When tetragonal CrTiBi2O8 in I-4, #82 is calculated with DFT (PBE) (remark: doubtful), the hole mass (harmonic mean over directions) is 1.407 m_e.
We ran DFT (PBEsol) on Ni5Ge3 in C2/c (at 15 GPa) and found that its density of states within about 0.4 eV of the Fermi level is 0.494 states/eV per atom.
When hexagonal ordered In0.5Ga0.5Se in P63mc, #186 (-1% biaxial strain parallel to (0001)) is calculated with PBE+D3(BJ), the lattice constant a is 3.851 Å, the lattice constant c is 16.48 Å, the density is 5.376 g/cm³, the mean distance to the nearest neighbour is 2.561 Å, the shortest distance from Ga to its first shell of neighbours is 2.505 Å and the longest distance from Ga to its first shell of neighbours is 2.614 Å.
When a free-standing 2D crystal of GeSb2SeTe3 (+1% uniaxial strain along the shortest lattice vector) is calculated with DFT-LDA, the calculated smallest direct gap is 0.471 eV.